Calculated properties

* amorphous indium zinc oxide with an atomic In:Zn ratio of 1:3, Zn atom (bonded to 4 O; 3.28 Å from the defect) at an O vacancy (charge +2; the missing O was bonded to 2 In and 2 Zn; nearest metals In at 1.6 Å, Zn at 2.8 Å, In at 2.8 Å, Zn at 3.2 Å and Zn at 3.2 Å): r²SCAN (remark: such values missed their lab check; a learned potential made the glass; includes a lasting rearrangement of the glass) electric quadrupole interaction constant C_Q(⁶⁷Zn) -24.4 MHz, electric field gradient asymmetry parameter 0.62
* InGaZnO4 in the amorphous phase, Zn atom (bonded to 4 O at 1.91 to 2.06 Å), pristine structure from quench run 1: HSE06 on r2SCAN geometries (remark: such values missed their lab check; a learned potential made the glass) electric quadrupole interaction constant C_Q(⁶⁷Zn) 23.5 MHz
* amorphous InGaZnO_x (In/Ga/Zn molar ratio 1/3/6), Zn atom (bonded to 4 O; 2.51 Å from the defect) at interstitial H (charge +1; as a hydroxyl; nearest metals Zn at 2.5 Å, Zn at 2.5 Å, In at 2.7 Å, Ga at 2.9 Å and Zn at 3.0 Å): LAK on r2SCAN geometries (remark: such values missed their lab check; a learned potential made the glass; the structure isn't a minimum in HSE06) electric quadrupole interaction constant C_Q(⁶⁷Zn) 31.2 MHz
* amorphous indium zinc oxide with an atomic In:Zn ratio of 1:2, Zn atom (bonded to 5 O at 1.99 to 2.20 Å), pristine structure from quench run 1: r²SCAN (remark: such values missed their lab check; a learned potential made the glass) electric quadrupole interaction constant C_Q(⁶⁷Zn) 8.0 MHz, electric field gradient asymmetry parameter 0.82
* amorphous InGaZnO_x (In/Ga/Zn molar ratio 2/1/1), Zn atom (bonded to 4 O; to 5 O without the defect; 3.99 Å from the defect) at an O vacancy (charge 0; the missing O was bonded to 2 In, 1 Ga and 1 Zn; nearest metals Zn at 1.4 Å, In at 2.3 Å, In at 2.4 Å, Ga at 2.4 Å and Zn at 3.5 Å): r²SCAN (remark: such values missed their lab check; a learned potential made the glass; it may ionize in a larger cell; the sign means little, as η is near 1) electric quadrupole interaction constant C_Q(⁶⁷Zn) -24.4 MHz, electric field gradient asymmetry parameter 0.93
* amorphous InGaZnO_x (In/Ga/Zn molar ratio 2/1/2), Zn atom (bonded to 4 O; 3.95 Å from the defect) at interstitial H (charge -1; as a hydroxyl; nearest metals Zn at 2.3 Å, Zn at 2.4 Å, In at 2.5 Å, In at 2.7 Å and In at 3.3 Å): HSE06 on r2SCAN geometries (remark: such values missed their lab check; a learned potential made the glass; metals trap two of the electrons, and in HSE06 such forms are almost never as stable as charge +1; includes a lasting rearrangement of the glass) electric quadrupole interaction constant C_Q(⁶⁷Zn) -21.2 MHz
* amorphous In-Ga-Zn oxide (In:Ga:Zn = 3:1:1), Zn atom (bonded to 4 O; to 5 O without the defect; 2.28 Å from the defect) at an O vacancy (charge +2; the missing O was bonded to 2 In and 2 Zn; nearest metals In at 2.0 Å, Zn at 2.3 Å, Zn at 2.3 Å, In at 3.0 Å and Zn at 3.4 Å): r²SCAN (remark: such values missed their lab check; a learned potential made the glass; includes a lasting rearrangement of the glass) electric quadrupole interaction constant C_Q(⁶⁷Zn) 21.1 MHz, electric field gradient asymmetry parameter 0.83
* amorphous In-Ga-Zn oxide (In:Ga:Zn = 2:2:1), Zn atom (bonded to 4 O; 2.50 Å from the defect) at interstitial H (charge +1; as a hydroxyl; nearest metals Ga at 2.3 Å, Zn at 2.5 Å, Zn at 2.9 Å, In at 3.0 Å and In at 3.1 Å): LAK on r2SCAN geometries (remark: such values missed their lab check; a learned potential made the glass; the sign means little, as η is near 1) electric quadrupole interaction constant C_Q(⁶⁷Zn) 12.8 MHz
* amorphous In-Ga-Zn oxide (In:Ga:Zn = 1:3:2), Zn atom (bonded to 5 O at 1.96 to 2.42 Å), defect-free, quenched sample 3: HSE06 on r2SCAN geometries (remark: such values missed their lab check; a learned potential made the glass) electric quadrupole interaction constant C_Q(⁶⁷Zn) 18.7 MHz
* amorphous InGaZnO_x (In/Ga/Zn molar ratio 4/2/3), Zn atom (bonded to 4 O; 3.19 Å from the defect) at interstitial H (charge -1; as a hydroxyl; nearest metals Zn at 2.3 Å, Zn at 2.5 Å, Zn at 2.7 Å, In at 2.7 Å and In at 2.8 Å): LAK on r2SCAN geometries (remark: such values missed their lab check; a learned potential made the glass; it may ionize in a larger cell; metals trap two of the electrons, and in HSE06 such forms are almost never as stable as charge +1) electric quadrupole interaction constant C_Q(⁶⁷Zn) 22.5 MHz
* amorphous In-Ga-Zn oxide (In:Ga:Zn = 5:1:3), Zn atom (bonded to 4 O at 1.87 to 2.00 Å), defect-free, quenched sample 2: HSE06 on r2SCAN geometries (remark: such values missed their lab check; a learned potential made the glass) electric quadrupole interaction constant C_Q(⁶⁷Zn) -23.0 MHz
* amorphous In-Zn oxide (In:Zn = 1:1), Zn atom (bonded to 4 O at 1.93 to 2.05 Å), defect-free, quenched sample 1: r²SCAN (remark: such values missed their lab check; a learned potential made the glass) electric quadrupole interaction constant C_Q(⁶⁷Zn) 22.4 MHz, electric field gradient asymmetry parameter 0.67
* amorphous InGaZnO_x (In/Ga/Zn molar ratio 3/1/2), Zn atom (bonded to 5 O; 3.92 Å from the defect) at an O vacancy holding two H (charge 0; as two H on metals; the missing O was bonded to 2 In, 1 Ga and 1 Zn; nearest metals In at 2.1 Å, In at 2.1 Å, Ga at 2.3 Å, Zn at 2.8 Å and Ga at 3.3 Å): r²SCAN (remark: such values missed their lab check; a learned potential made the glass; includes a lasting rearrangement of the glass; the sign means little, as η is near 1) electric quadrupole interaction constant C_Q(⁶⁷Zn) 26.0 MHz, electric field gradient asymmetry parameter 1
* amorphous Ga-Zn oxide (Ga:Zn = 1:2), Zn atom (bonded to 4 O at 1.94 to 2.47 Å), defect-free, quenched sample 2: HSE06 on r2SCAN geometries (remark: such values missed their lab check; a learned potential made the glass) electric quadrupole interaction constant C_Q(⁶⁷Zn) 39.5 MHz
* amorphous InGaZnO_x (In/Ga/Zn molar ratio 5/1/6), Zn atom (bonded to 4 O; 3.83 Å from the defect) at interstitial H (charge +1; as a hydroxyl; nearest metals Zn at 2.5 Å, Zn at 2.6 Å, In at 2.7 Å, In at 3.0 Å and Zn at 3.3 Å): LAK on r2SCAN geometries (remark: such values missed their lab check; a learned potential made the glass) electric quadrupole interaction constant C_Q(⁶⁷Zn) -24.1 MHz
* amorphous gallium zinc oxide with an atomic Ga:Zn ratio of 1:5, Zn atom (bonded to 4 O at 1.89 to 2.13 Å) (the higher in coupling of 2 such), pristine structure from quench run 1: LAK on r2SCAN geometries (remark: such values missed their lab check; a learned potential made the glass) electric quadrupole interaction constant C_Q(⁶⁷Zn) 34.8 MHz